Simulation summary

r2SCAN+rVV10 predicts that FeTe [Cmme] has an energy above hull (E$_{hull}$) of 0.0 meV/atom, a cohesive energy E$_c$ of 3.82 eV/atom, a ρ$_{calc}$ of 6.06 g/cc and a formation energy with SOC of -0.095 eV/atom. As measured, FeTe (P4/nmm) has a cohesive energy of 650 kJ/mol (heats of formation) and a density of 6.8 g/cm³. r2SCAN+rVV10 gives the thallium plutonium vanadium selenide Tl$_3$Pu$_2$VSe$_6$ [C2/m, monoclinic] an average volume per atom of 27.5 Å^3/atom.